Computed values

According to r²SCAN, bcc-W(110)/TiN/bcc-W(110) with a roughly 5 Å melt-quenched TiN layer (the lowest in energy of 3 small samples, listed from the bottom up, close-packed rows parallel) (remark: a learned potential made the glass; the film has reacted with the leads) has a mean Bader net charge q of the N atoms in the interfacial layer of -1.67 e and a mean Bader net charge q of the Ti atoms in the interfacial layer of 1.57 e.